Compound & Space group & System & Method & Unit-cell parameter a [angstrom] & c-axis length [angstrom] & ⟨d⟩ from the doped site to its 4 NNs [angstrom] & Volumetric strain based on volume per atom [%] \\
\hline
SnSiGe2 & P-4m2 & Sb substituting for Ge, 6.25% Sb & PBEsol & 4.144 & 5.867 & 2.716 & 1.977 \\